DFT results

Calculations on MnIr2In4 in R-3m with PBEsol (remark: not the ground state) yield a lowest optical phonon at the zone centre (negative if imaginary) of 55.68 cm⁻¹. With DD-r²SCANH, we obtain for C16H10ZnN4S4 in C2 (+1% biaxial strain in the (010) plane) a theoretical band gap of 4.78 eV. With PBE0, we obtain for TlCrO₂Cl₂ in Pmm2 (opposite spins on successive (001) layers) a net moment of 0.00 μB/atom. Calculations on TaPt₇ in I4/mmm with mBEEF (remark: doubtful: it includes the strain energy of another functional's geometry) yield an energy of formation of -0.43 eV/atom.